Crystal	Space group	Case	Method	Result
Ni16CoSi7O32	Cm	-	r²SCAN+U	maximum local magnetic moment 2.91 Bohr magnetons; magnetic polarization J 0.00 T; min(E_non-FM) − EFM -26 meV per magnetic atom
ScHf8Sn3B12	P-3m1	-	DFT (r2SCAN)	magnetization M 0.00 μB/atom
Li3CaMgPN4(001) slab	P2_1/m	-	DFT (r2SCAN)	surface energy 1.22 J/m^2
InAlAs2	Pna2_1	-	hybrid DFT (HSE06)	magnetization M 0.00 μB/atom
Au4Ge3P5(100) slab	P1	slab: large	RPBE	DFT (RPBE) adsorption energy for O* 0.16 eV; ΔE_CH3* (RPBE) 0.07 eV; ΔE_O* − ΔE_CH3* from RPBE 0.08 eV
SrCa3SiTe2	C2	-	r²SCAN+rVV10	modulus of rigidity (G) 23 GPa; tensile modulus 57 GPa
Ti14W4B4C17	R-3m	-	DFT (r2SCAN)	formation enthalpy -0.78 eV atom⁻¹
VAs(10-10) slab	P6_3/mmc	-	DFT (r2SCAN)	adsorption energy of intact NH3 (r²SCAN) -1.19 eV
Ag23RhSnSb7O32	C2	-	DFT (r2SCAN)	magnetization M 0.00 μB/atom
KPb3SnV3O12	P-3	-	DFT (r2SCAN)	formation enthalpy -2.13 eV atom⁻¹
Nb4O9(O2)	P1	-	hybrid DFT (HSE06)	theoretical Eg (direct) 3.76 eV; bandgap calculated with spin–orbit coupling (SOC) 3.59 eV
CuIn2Sn2	P4bm	(110) surface	DFT (r2SCAN)	work function φ 4.17 eV
SrZr4CN4(0001) slab	R-3m	-	DFT (r2SCAN)	adsorption energy of intact NH3 (r²SCAN) -0.93 eV
ZnSc4Hf(AsO4)6	Cm	neutral missing O atom	DFT (r2SCAN)	ΔM_tot per vacancy 0.00 Bohr magnetons
YIn3Se6	R3	-	DD-RSH-CAM with spin-orbit coupling	theoretical band gap 1.17 eV
Ca2TiO4	Fd-3m	-	DFT (r2SCAN)	mass per unit volume 3.40 g/cm^3; formation energy ΔEcp relative to the most competing phases 88 meV/atom; cohesive energy 6.19 eV atom⁻¹
Ca3Rh4Ge13(211) slab	Pm-3n	-	DFT (r2SCAN)	surface energy 1.00 J/m^2
Sc7Sb3Te6	P-31m	-	r²SCAN+rVV10	magnetization M 0.00 μB/atom
WMoC	Pca21	-	DFT (r2SCAN)	mass per unit volume 13.00 g/cm^3; formation energy ΔEcp relative to the most competing phases 50 meV/atom; cohesive energy 7.15 eV atom⁻¹; N(EF) 0.48 per eV per atom
KLi2Sr4Si2Cl3	R-3m	-	HSEsol	magnetization M 0.00 μB/atom
Zr4TlC3Sb	R3m	-	DFT (r2SCAN)	mass per unit volume 7.86 g/cm^3; formation energy ΔEcp relative to the most competing phases 62 meV/atom; cohesive energy 6.37 eV atom⁻¹; N(EF) 0.29 per eV per atom
Rb2La5In2Te6	P-3m1	-	r²SCAN+rVV10	magnetization M 0.00 μB/atom
Mn2Co4AlAs	I4_1/amd	-	DFT (r2SCAN)	modulus of rigidity (G) 111 GPa; tensile modulus 283 GPa
TiSi15C16(100) slab	I-43m	-	DFT (r2SCAN)	surface energy 3.74 J/m^2